Relaxed structures from a DFT study of Mo substituting for Si at the coincidence interface of Si-terminated CoSi2(111) with two sheets of graphene

They can include metastable forms and reference structures, such as a clean host or a free molecule. Learned potentials proposed many of the starting structures, and made any amorphous part.

A periodic cell (C84Co36MoSi71), relaxed in r2SCAN+rVV10 with the first 69 atoms held:
192
Lattice="5.6295 9.7506 0 -11.259 0 0 0 0 20.6422" pbc="T T T"
C -9.938 0.454 15.361
C -2.432 0.453 15.366
C -4.844 0.918 15.366
C -1.091 0.918 15.361
C -7.257 1.382 15.364
C -3.504 1.382 15.369
C -9.669 1.847 15.358
C -5.916 1.847 15.364
C -8.33 2.31 15.364
C -0.823 2.311 15.358
C -3.235 2.775 15.366
C 0.517 2.775 15.361
C -5.648 3.239 15.358
C -1.894 3.239 15.364
C -8.061 3.704 15.366
C -4.308 3.704 15.361
C -6.72 4.168 15.361
C 0.786 4.169 15.366
C -1.627 4.632 15.364
C 2.126 4.632 15.369
C -4.04 5.097 15.358
C -0.287 5.098 15.364
C -6.452 5.561 15.358
C -2.7 5.56 15.364
C -5.112 6.025 15.361
C 2.394 6.025 15.366
C -0.019 6.489 15.358
C 3.735 6.489 15.364
C -2.432 6.954 15.366
C 1.321 6.954 15.361
C -4.844 7.419 15.366
C -1.091 7.419 15.361
C -3.504 7.883 15.369
C 4.002 7.883 15.364
C -5.916 8.348 15.364
C 1.59 8.347 15.358
C -0.823 8.812 15.358
C 2.929 8.811 15.364
C -3.236 9.276 15.366
C 0.517 9.275 15.361
C -1.895 9.74 15.364
C 5.611 9.74 15.358
Si -9.134 0.296 18.769
Si -5.378 0.299 18.769
Si -1.629 0.3 18.769
Si -3.504 3.547 18.769
Si 0.252 3.55 18.769
Si -7.258 3.551 18.769
Si -5.378 6.8 18.769
Si -1.629 6.801 18.769
Si 2.125 6.797 18.769
Co -9.133 2.464 19.424
Co -5.382 2.466 19.424
Co -1.626 2.467 19.424
Co -7.255 5.717 19.424
Co -3.503 5.714 19.424
Co 0.248 5.716 19.424
Co -5.382 8.966 19.424
Co -1.626 8.968 19.424
Co 2.126 8.964 19.424
Si -7.257 1.382 20.189
Si -3.504 1.382 20.186
Si 0.249 1.382 20.189
Si -5.38 4.632 20.189
Si -1.627 4.632 20.189
Si 2.126 4.632 20.186
Si -3.504 7.883 20.186
Si 0.249 7.883 20.189
Si 4.002 7.883 20.189
Si -9.133 2.469 1.068
Si -5.387 2.468 1.067
Si -1.621 2.469 1.067
Si -7.259 5.715 1.067
Si -3.503 5.712 1.063
Si 0.251 5.714 1.068
Si -5.383 8.967 1.064
Si -1.625 8.968 1.064
Si 2.126 8.958 1.067
Co -3.504 1.381 1.825
Co -3.504 7.882 1.834
Co -7.262 1.382 1.856
Co 0.254 1.382 1.854
Co -5.383 4.635 1.854
Co -1.624 4.635 1.855
Co 2.126 4.633 1.855
Co 0.247 7.878 1.855
Co 4.003 7.878 1.855
Si -9.134 0.313 2.614
Si -5.375 0.301 2.57
Si -1.633 0.301 2.571
Si -3.504 3.541 2.57
Si 0.254 3.55 2.598
Si -7.262 3.55 2.597
Si -5.395 6.789 2.612
Si -1.614 6.79 2.613
Si 2.124 6.793 2.597
Si -3.508 7.877 4.033
Si -7.279 1.394 4.147
Si -3.509 1.376 4.118
Si 0.26 1.393 4.147
Si -5.409 4.631 4.147
Si -1.609 4.632 4.147
Si 0.251 7.855 4.147
Si 3.99 7.854 4.147
Si 2.12 4.626 4.158
Co -9.139 0.281 4.938
Co -5.367 0.305 4.869
Co -1.652 0.303 4.871
Co -7.268 3.546 4.918
Co -3.508 3.52 4.87
Co 0.249 3.545 4.918
Co -5.376 6.798 4.936
Co -1.642 6.799 4.937
Co 2.12 6.787 4.918
Si -3.51 5.569 5.62
Si -5.509 9.028 5.622
Si -1.509 9.03 5.622
Si -9.139 2.462 5.699
Si -5.386 2.46 5.657
Si -1.632 2.459 5.657
Si -7.265 5.708 5.698
Si 0.246 5.707 5.699
Si 2.12 8.96 5.656
Mo -3.509 7.877 6.536
Si -5.386 0.293 7.199
Si -1.632 0.292 7.2
Si -7.27 3.547 7.224
Si -3.509 3.544 7.2
Si 0.251 3.548 7.224
Si 2.121 6.784 7.224
Si -9.137 0.422 7.335
Si -5.501 6.73 7.332
Si -1.52 6.729 7.335
Co -5.378 2.455 7.932
Co -1.641 2.454 7.932
Co -3.511 5.684 7.95
Co 2.12 8.969 7.93
Co -9.14 2.485 8.02
Co -7.286 5.695 8.02
Co 0.267 5.696 8.021
Co -5.409 8.972 7.953
Co -1.608 8.973 7.954
Si -7.203 1.396 8.634
Si -3.511 1.375 8.578
Si 0.183 1.396 8.628
Si -5.375 4.564 8.627
Si -1.647 4.564 8.633
Si 0.292 7.917 8.628
Si 3.947 7.916 8.634
Si 2.119 4.625 8.694
C -6.242 0.429 11.991
C -2.489 0.43 12.002
C -8.656 0.894 11.984
C -4.902 0.893 12.002
C -7.314 1.358 11.99
C 0.192 1.358 12
C -9.726 1.822 12.002
C -2.221 1.823 12.005
C -4.634 2.286 12.005
C -0.881 2.287 12.009
C -7.046 2.752 12.006
C -3.294 2.751 12.002
C -5.706 3.215 12.008
C 1.801 3.215 12.014
C -8.118 3.68 12.014
C -0.612 3.679 12.006
C -3.026 4.144 11.991
C 0.728 4.143 12.013
C -5.438 4.608 12
C -1.685 4.608 11.99
C -7.85 5.073 12.014
C -4.097 5.072 11.984
C -6.511 5.537 12.003
C 0.995 5.536 12.014
C -1.416 6.002 11.983
C 2.336 6.001 12.013
C -3.829 6.465 11.961
C -0.077 6.465 12.002
C -6.242 6.929 11.985
C -2.489 6.93 11.961
C -4.902 7.393 11.962
C 2.603 7.394 12.005
C 0.192 7.858 11.998
C 3.944 7.858 11.99
C -2.221 8.323 11.961
C 1.532 8.323 12.007
C -4.634 8.787 11.962
C -0.881 8.787 11.984
C -3.294 9.252 11.961
C 4.213 9.252 11.992
C 1.801 9.715 12.004
C 5.553 9.715 11.985

A slab (C84Co36MoSi71), relaxed in r2SCAN+rVV10 with the first 69 atoms held:
192
Lattice="5.6295 9.7506 0 -11.259 0 0 0 0 30.24" pbc="T T F"
C -9.938 0.454 9.83
C -2.432 0.453 9.834
C -4.844 0.918 9.834
C -1.091 0.918 9.83
C -7.257 1.382 9.833
C -3.504 1.382 9.837
C -9.669 1.847 9.827
C -5.916 1.847 9.832
C -8.33 2.31 9.832
C -0.823 2.311 9.827
C -3.235 2.775 9.834
C 0.517 2.775 9.83
C -5.648 3.239 9.827
C -1.894 3.239 9.832
C -8.061 3.704 9.834
C -4.308 3.704 9.83
C -6.72 4.168 9.83
C 0.786 4.169 9.834
C -1.627 4.632 9.833
C 2.126 4.632 9.837
C -4.04 5.097 9.827
C -0.287 5.098 9.832
C -6.452 5.561 9.827
C -2.7 5.56 9.832
C -5.112 6.025 9.83
C 2.394 6.025 9.834
C -0.019 6.489 9.827
C 3.735 6.489 9.832
C -2.432 6.954 9.834
C 1.321 6.954 9.83
C -4.844 7.419 9.834
C -1.091 7.419 9.83
C -3.504 7.883 9.837
C 4.002 7.883 9.833
C -5.916 8.348 9.832
C 1.59 8.347 9.827
C -0.823 8.812 9.827
C 2.929 8.811 9.832
C -3.236 9.276 9.834
C 0.517 9.275 9.83
C -1.895 9.74 9.832
C 5.611 9.74 9.827
Si -9.134 0.296 13.237
Si -5.378 0.299 13.237
Si -1.629 0.3 13.237
Si -3.504 3.547 13.237
Si 0.252 3.55 13.237
Si -7.258 3.551 13.237
Si -5.378 6.8 13.237
Si -1.629 6.801 13.237
Si 2.125 6.797 13.237
Co -9.133 2.464 13.892
Co -5.382 2.466 13.892
Co -1.626 2.467 13.892
Co -7.255 5.717 13.892
Co -3.503 5.714 13.892
Co 0.248 5.716 13.892
Co -5.382 8.966 13.892
Co -1.626 8.968 13.892
Co 2.126 8.964 13.892
Si -7.257 1.382 14.658
Si -3.504 1.382 14.655
Si 0.249 1.382 14.657
Si -5.38 4.632 14.657
Si -1.627 4.632 14.658
Si 2.126 4.632 14.655
Si -3.504 7.883 14.655
Si 0.249 7.883 14.657
Si 4.002 7.883 14.658
C -6.356 0.438 6.451
C -2.603 0.438 6.451
C -8.769 0.903 6.451
C -5.016 0.903 6.451
C -7.428 1.367 6.451
C 0.078 1.367 6.451
C -9.841 1.831 6.451
C -2.335 1.831 6.451
C -4.747 2.296 6.451
C -0.995 2.295 6.451
C -7.16 2.76 6.451
C -3.407 2.76 6.451
C -5.82 3.224 6.451
C 1.686 3.224 6.451
C -8.232 3.688 6.451
C -0.726 3.688 6.451
C -3.139 4.153 6.451
C 0.614 4.153 6.451
C -5.552 4.617 6.451
C -1.799 4.617 6.451
C -7.964 5.081 6.451
C -4.211 5.081 6.451
C -6.624 5.546 6.451
C 0.882 5.546 6.451
C -1.531 6.01 6.451
C 2.222 6.01 6.451
C -3.943 6.474 6.451
C -0.19 6.474 6.451
C -6.356 6.939 6.451
C -2.603 6.939 6.451
C -5.016 7.403 6.451
C 2.49 7.403 6.451
C 0.078 7.867 6.451
C 3.831 7.867 6.451
C -2.335 8.332 6.451
C 1.418 8.332 6.451
C -4.747 8.796 6.451
C -0.995 8.796 6.451
C -3.407 9.26 6.451
C 4.099 9.26 6.451
C 1.686 9.725 6.451
C 5.439 9.724 6.451
Si -9.139 2.466 16.176
Si -5.376 2.467 16.176
Si -1.627 2.465 16.182
Si -7.258 5.714 16.177
Si -3.504 5.711 16.176
Si 0.247 5.711 16.176
Si -5.384 8.967 16.177
Si -1.627 8.966 16.181
Si 2.129 8.967 16.177
Co -7.257 1.388 16.958
Co -3.503 1.382 16.956
Co 0.248 1.381 16.959
Co -5.384 4.633 16.954
Co -1.628 4.632 16.959
Co 2.127 4.633 16.953
Co -3.508 7.879 16.956
Co 0.254 7.879 16.958
Co 4.003 7.877 16.955
Si -9.129 0.295 17.69
Si -5.385 0.296 17.69
Si -1.629 0.289 17.715
Si -7.258 3.545 17.699
Si -3.512 3.55 17.715
Si 0.254 3.551 17.715
Si -5.378 6.799 17.699
Si -1.627 6.804 17.69
Si 2.123 6.8 17.699
Si -3.525 1.365 19.245
Si 0.254 1.366 19.248
Si -1.636 4.638 19.248
Si -7.265 1.372 19.261
Si -5.39 4.625 19.257
Si 2.119 4.624 19.257
Si -3.513 7.873 19.259
Si 0.24 7.873 19.261
Si 3.994 7.871 19.257
Co -9.14 0.288 19.994
Co -5.39 0.288 19.993
Co -1.636 0.285 20.03
Co -7.265 3.54 20
Co -3.517 3.541 20.031
Co 0.243 3.541 20.03
Co -5.388 6.791 20
Co -1.636 6.793 19.994
Co 2.117 6.79 20
Si -9.132 2.456 20.78
Si -5.398 2.456 20.78
Si -7.265 5.707 20.773
Si -3.516 5.714 20.781
Si 0.245 5.714 20.78
Si -5.383 8.949 20.781
Si 2.113 8.949 20.781
Si -1.635 8.957 20.776
Mo -1.637 2.455 20.852
Si -9.151 0.293 22.296
Si -5.38 0.295 22.294
Si -7.266 3.539 22.305
Si -5.389 6.788 22.305
Si -1.636 6.778 22.296
Si 2.117 6.789 22.305
Si -1.636 0.252 22.362
Si -3.544 3.558 22.362
Si 0.272 3.556 22.36
Co -9.132 2.452 23.07
Co -5.4 2.452 23.07
Co -7.266 5.705 23.054
Co -3.516 5.715 23.071
Co 0.243 5.714 23.07
Co -5.383 8.947 23.071
Co 2.108 8.948 23.071
Co -1.636 8.955 23.061
Co -1.636 2.455 23.16
Si -7.266 1.361 23.724
Si -5.397 4.625 23.732
Si 2.124 4.625 23.733
Si -3.505 7.877 23.725
Si 0.232 7.875 23.724
Si 3.991 7.863 23.733
Si -3.53 1.361 23.766
Si 0.256 1.361 23.765
Si -1.637 4.641 23.765

A slab (C84Co36MoSi71), relaxed in r2SCAN+rVV10 with the first 69 atoms held:
192
Lattice="5.6295 9.7506 0 -11.259 0 0 0 0 30.24" pbc="T T F"
C -9.938 0.454 9.83
C -2.432 0.453 9.834
C -4.844 0.918 9.834
C -1.091 0.918 9.83
C -7.257 1.382 9.833
C -3.504 1.382 9.837
C -9.669 1.847 9.827
C -5.916 1.847 9.832
C -8.33 2.31 9.832
C -0.823 2.311 9.827
C -3.235 2.775 9.834
C 0.517 2.775 9.83
C -5.648 3.239 9.827
C -1.894 3.239 9.832
C -8.061 3.704 9.834
C -4.308 3.704 9.83
C -6.72 4.168 9.83
C 0.786 4.169 9.834
C -1.627 4.632 9.833
C 2.126 4.632 9.837
C -4.04 5.097 9.827
C -0.287 5.098 9.832
C -6.452 5.561 9.827
C -2.7 5.56 9.832
C -5.112 6.025 9.83
C 2.394 6.025 9.834
C -0.019 6.489 9.827
C 3.735 6.489 9.832
C -2.432 6.954 9.834
C 1.321 6.954 9.83
C -4.844 7.419 9.834
C -1.091 7.419 9.83
C -3.504 7.883 9.837
C 4.002 7.883 9.833
C -5.916 8.348 9.832
C 1.59 8.347 9.827
C -0.823 8.812 9.827
C 2.929 8.811 9.832
C -3.236 9.276 9.834
C 0.517 9.275 9.83
C -1.895 9.74 9.832
C 5.611 9.74 9.827
Si -9.134 0.296 13.237
Si -5.378 0.299 13.237
Si -1.629 0.3 13.237
Si -3.504 3.547 13.237
Si 0.252 3.55 13.237
Si -7.258 3.551 13.237
Si -5.378 6.8 13.237
Si -1.629 6.801 13.237
Si 2.125 6.797 13.237
Co -9.133 2.464 13.892
Co -5.382 2.466 13.892
Co -1.626 2.467 13.892
Co -7.255 5.717 13.892
Co -3.503 5.714 13.892
Co 0.248 5.716 13.892
Co -5.382 8.966 13.892
Co -1.626 8.968 13.892
Co 2.126 8.964 13.892
Si -7.257 1.382 14.658
Si -3.504 1.382 14.655
Si 0.249 1.382 14.657
Si -5.38 4.632 14.657
Si -1.627 4.632 14.658
Si 2.126 4.632 14.655
Si -3.504 7.883 14.655
Si 0.249 7.883 14.657
Si 4.002 7.883 14.658
C -6.266 0.412 6.458
C -2.513 0.412 6.458
C -8.678 0.877 6.458
C -4.925 0.877 6.459
C -7.338 1.341 6.458
C 0.168 1.341 6.458
C -9.751 1.805 6.458
C -2.245 1.805 6.458
C -4.657 2.27 6.459
C -0.904 2.269 6.459
C -7.07 2.734 6.459
C -3.317 2.734 6.459
C -5.73 3.198 6.459
C 1.777 3.198 6.459
C -8.142 3.662 6.459
C -0.636 3.662 6.459
C -3.049 4.127 6.459
C 0.704 4.127 6.459
C -5.461 4.591 6.459
C -1.708 4.591 6.459
C -7.874 5.055 6.459
C -4.121 5.055 6.459
C -6.534 5.52 6.459
C 0.972 5.52 6.46
C -1.44 5.984 6.459
C 2.313 5.984 6.46
C -3.853 6.448 6.459
C -0.1 6.448 6.459
C -6.266 6.913 6.459
C -2.513 6.912 6.459
C -4.925 7.377 6.458
C 2.581 7.377 6.459
C 0.168 7.841 6.459
C 3.921 7.841 6.459
C -2.245 8.306 6.458
C 1.508 8.305 6.459
C -4.657 8.77 6.458
C -0.904 8.77 6.459
C -3.317 9.234 6.458
C 4.189 9.234 6.458
C 1.777 9.698 6.458
C 5.529 9.698 6.458
Si -9.135 2.466 16.179
Si -5.378 2.466 16.181
Si -1.632 2.466 16.182
Si -7.256 5.714 16.178
Si -3.505 5.711 16.181
Si 0.245 5.713 16.179
Si -5.384 8.964 16.179
Si -1.627 8.964 16.179
Si 2.124 8.966 16.178
Co -7.256 1.382 16.953
Co -3.505 1.382 16.951
Co 0.247 1.382 16.953
Co -5.38 4.63 16.953
Co -1.631 4.63 16.955
Co 2.125 4.631 16.952
Co -3.505 7.88 16.951
Co 0.247 7.881 16.954
Co 4.001 7.881 16.956
Si -9.134 0.298 17.686
Si -5.382 0.298 17.691
Si -1.628 0.299 17.692
Si -7.258 3.547 17.691
Si -3.506 3.546 17.733
Si 0.248 3.548 17.692
Si -5.38 6.797 17.692
Si -1.63 6.797 17.693
Si 2.124 6.797 17.686
Si -3.513 1.381 19.249
Si -5.383 4.62 19.25
Si -7.266 1.374 19.254
Si 0.239 1.373 19.254
Si -1.643 4.621 19.251
Si 2.116 4.622 19.255
Si -3.514 7.874 19.253
Si 0.238 7.875 19.257
Si 3.993 7.874 19.257
Co -9.143 0.29 19.985
Co -5.389 0.292 19.994
Co -1.637 0.292 19.995
Co -7.265 3.54 19.994
Co 0.238 3.54 19.995
Co -5.388 6.789 19.995
Co -1.639 6.789 19.996
Co 2.115 6.79 19.984
Co -3.513 3.541 20.056
Si -9.142 2.457 20.765
Si -5.4 2.452 20.778
Si -1.625 2.451 20.78
Si -7.264 5.706 20.775
Si -3.513 5.72 20.781
Si 0.237 5.706 20.776
Si -5.389 8.958 20.766
Si -1.636 8.958 20.766
Si 2.116 8.96 20.775
Si -9.145 0.289 22.28
Si -5.395 0.284 22.294
Si -1.633 0.283 22.294
Si -7.275 3.54 22.293
Si 0.246 3.539 22.294
Si -5.394 6.797 22.294
Si -1.635 6.797 22.295
Si 2.115 6.79 22.277
Mo -3.513 3.541 22.445
Co -5.43 2.434 23.084
Co -1.597 2.432 23.086
Co -9.144 2.457 23.06
Co -7.284 5.716 23.062
Co 0.255 5.716 23.063
Co -3.515 5.754 23.088
Co 2.115 8.938 23.062
Co -5.393 8.955 23.062
Co -1.637 8.956 23.061
Si -7.317 1.343 23.742
Si -3.515 1.291 23.744
Si 0.292 1.343 23.745
Si 2.115 4.61 23.709
Si -5.462 4.665 23.744
Si -1.566 4.665 23.746
Si -3.514 7.934 23.747
Si 0.227 7.881 23.708
Si 4.001 7.879 23.71

A slab (C84Co36MoSi71), relaxed in r2SCAN+rVV10 with the first 69 atoms held:
192
Lattice="5.6295 9.7506 0 -11.259 0 0 0 0 30.24" pbc="T T F"
C -9.938 0.454 9.83
C -2.432 0.453 9.834
C -4.844 0.918 9.834
C -1.091 0.918 9.83
C -7.257 1.382 9.833
C -3.504 1.382 9.837
C -9.669 1.847 9.827
C -5.916 1.847 9.832
C -8.33 2.31 9.832
C -0.823 2.311 9.827
C -3.235 2.775 9.834
C 0.517 2.775 9.83
C -5.648 3.239 9.827
C -1.894 3.239 9.832
C -8.061 3.704 9.834
C -4.308 3.704 9.83
C -6.72 4.168 9.83
C 0.786 4.169 9.834
C -1.627 4.632 9.833
C 2.126 4.632 9.837
C -4.04 5.097 9.827
C -0.287 5.098 9.832
C -6.452 5.561 9.827
C -2.7 5.56 9.832
C -5.112 6.025 9.83
C 2.394 6.025 9.834
C -0.019 6.489 9.827
C 3.735 6.489 9.832
C -2.432 6.954 9.834
C 1.321 6.954 9.83
C -4.844 7.419 9.834
C -1.091 7.419 9.83
C -3.504 7.883 9.837
C 4.002 7.883 9.833
C -5.916 8.348 9.832
C 1.59 8.347 9.827
C -0.823 8.812 9.827
C 2.929 8.811 9.832
C -3.236 9.276 9.834
C 0.517 9.275 9.83
C -1.895 9.74 9.832
C 5.611 9.74 9.827
Si -9.134 0.296 13.237
Si -5.378 0.299 13.237
Si -1.629 0.3 13.237
Si -3.504 3.547 13.237
Si 0.252 3.55 13.237
Si -7.258 3.551 13.237
Si -5.378 6.8 13.237
Si -1.629 6.801 13.237
Si 2.125 6.797 13.237
Co -9.133 2.464 13.892
Co -5.382 2.466 13.892
Co -1.626 2.467 13.892
Co -7.255 5.717 13.892
Co -3.503 5.714 13.892
Co 0.248 5.716 13.892
Co -5.382 8.966 13.892
Co -1.626 8.968 13.892
Co 2.126 8.964 13.892
Si -7.257 1.382 14.658
Si -3.504 1.382 14.655
Si 0.249 1.382 14.657
Si -5.38 4.632 14.657
Si -1.627 4.632 14.658
Si 2.126 4.632 14.655
Si -3.504 7.883 14.655
Si 0.249 7.883 14.657
Si 4.002 7.883 14.658
C -6.16 0.42 6.467
C -2.407 0.42 6.468
C -8.572 0.885 6.467
C -4.819 0.885 6.467
C -7.232 1.349 6.467
C 0.274 1.349 6.468
C -9.645 1.813 6.468
C -2.139 1.813 6.467
C -4.551 2.278 6.466
C -0.798 2.277 6.468
C -6.964 2.742 6.466
C -3.211 2.742 6.466
C -9.377 3.206 6.466
C -5.624 3.206 6.466
C -8.036 3.67 6.466
C -0.53 3.67 6.466
C -2.943 4.135 6.465
C 0.81 4.135 6.466
C -5.356 4.599 6.465
C -1.603 4.599 6.465
C -7.768 5.063 6.465
C -4.015 5.063 6.465
C -6.428 5.528 6.465
C 1.078 5.528 6.466
C -1.334 5.992 6.465
C 2.418 5.992 6.466
C -3.747 6.456 6.466
C 0.006 6.456 6.466
C -6.16 6.921 6.466
C -2.407 6.921 6.466
C -4.819 7.385 6.466
C 2.687 7.385 6.466
C 0.274 7.849 6.467
C 4.027 7.849 6.467
C -2.139 8.314 6.467
C 1.614 8.313 6.467
C -4.551 8.778 6.468
C -0.798 8.778 6.467
C -3.211 9.242 6.468
C 4.295 9.242 6.468
C -5.624 9.707 6.468
C 1.883 9.707 6.467
Si -9.136 2.463 16.177
Si -5.38 2.461 16.174
Si -1.624 2.463 16.178
Si -7.259 5.716 16.174
Si -3.501 5.716 16.174
Si 0.249 5.707 16.177
Si -5.381 8.969 16.178
Si -1.634 8.968 16.177
Si 2.132 8.967 16.177
Co -5.381 4.63 16.944
Co 0.249 7.88 16.935
Co -7.26 1.383 16.964
Co -3.5 1.384 16.963
Co 0.25 1.381 16.966
Co -1.63 4.626 16.965
Co 2.127 4.626 16.963
Co -3.509 7.881 16.963
Co 4.007 7.881 16.964
Si -9.139 0.298 17.708
Si -5.38 0.29 17.678
Si -1.623 0.299 17.708
Si -7.273 3.538 17.721
Si -3.49 3.538 17.721
Si 0.248 3.542 17.708
Si -5.381 6.812 17.722
Si -1.622 6.8 17.678
Si 2.12 6.8 17.679
Si -5.384 4.625 19.141
Si 0.245 7.874 19.227
Si -7.285 1.378 19.256
Si -3.484 1.379 19.255
Si 0.244 1.374 19.268
Si -1.624 4.602 19.256
Si 2.112 4.601 19.255
Si -3.525 7.894 19.255
Si 4.013 7.892 19.256
Co -9.144 0.294 20.029
Co -5.384 0.267 19.977
Co -1.627 0.293 20.029
Co -7.254 3.545 20.043
Co -3.517 3.546 20.045
Co 0.244 3.534 20.029
Co -5.385 6.781 20.046
Co -1.613 6.804 19.976
Co 2.101 6.802 19.978
Si -5.386 2.316 20.725
Si -7.385 5.776 20.727
Si -3.385 5.778 20.727
Si -9.142 2.456 20.81
Si -1.63 2.454 20.811
Si 0.244 5.707 20.765
Si -5.385 8.961 20.811
Si -1.633 8.958 20.765
Si 2.121 8.957 20.766
Mo -5.386 4.623 21.642
Si -9.148 0.296 22.336
Si -5.385 0.29 22.305
Si -1.623 0.295 22.336
Si 0.244 3.528 22.336
Si -1.632 6.791 22.305
Si 2.121 6.79 22.306
Si -7.38 3.475 22.435
Si -3.393 3.476 22.438
Si -5.384 6.922 22.438
Co 0.244 5.715 23.038
Co -1.625 8.953 23.039
Co 2.112 8.952 23.04
Co -9.163 2.442 23.134
Co -5.387 2.429 23.051
Co -1.61 2.442 23.135
Co -7.287 5.72 23.054
Co -3.483 5.721 23.054
Co -5.386 8.983 23.135
Si -7.249 1.312 23.741
Si -3.526 1.312 23.742
Si -1.586 4.665 23.742
Si 2.073 4.665 23.743
Si -3.449 7.891 23.742
Si 0.242 7.873 23.689
Si 3.936 7.891 23.742
Si 0.242 1.372 23.825
